Calculated properties

Neutral antisite Cd on the Mg sublattice (Cd_Mg) in Cd2MgTe4Zn (space group P1) (32-atom cell, from the pure elements) was studied in PBE, where its E_form equals 0.81 eV.
A neutral S monovacancy (V_S) in Li3PS2Se2 (space group P-42_1m) (32-atom cell, from the pure elements) was studied in LDA (remark: doubtful: it includes the strain energy of another functional's geometry), where its E_form equals 1.60 eV.
A neutral Ta monovacancy (V_Ta) in a sheet of Se2Ta (36-atom cell, Se-rich) was studied in PBE (remark: doubtful), where its E_form equals 0.41 eV.
Within r2SCAN+rVV10, a neutral In monovacancy (V_In) in AlInPSb (space group R3m) (28-atom cell, from the pure elements) (remark: doubtful: it includes the strain energy of another functional's geometry) is found to have an E_form of 4.18 eV.
A neutral Sn monovacancy (V_Sn) (site 1 of 2) in HfO8Sn3 (space group C222) (36-atom cell, from the pure elements) was studied in PBEsol, where its E_form equals 12.55 eV.
Within PBEsol, a neutral O monovacancy (V_O) (site 4 of 4) in O8Si3Sn (space group C2) (24-atom cell, from the pure elements) is found to have an E_form of 3.58 eV.
A neutral W monovacancy (V_W) in TiW (space group P2_1/m) (32-atom cell, Ti-rich) was studied in PET-OMAD-S (machine-learned potential), where its E_form equals 3.05 eV.
A neutral Li monovacancy (V_Li) in Ga2LiPd (space group Fm-3m) (32-atom cell, from the pure elements) was studied in r2SCAN, where its E_form equals 0.59 eV.